We ran PBE0-D3(BJ)//ωB97X-D3(BJ) on the gas-phase DI channel e⁻ + ZrF2Cl2 → 2e⁻ + ZrFCl2⁺ + F (remark: not checked against measurements) and found that its thermochemical onset at 0 K is 14.30 eV.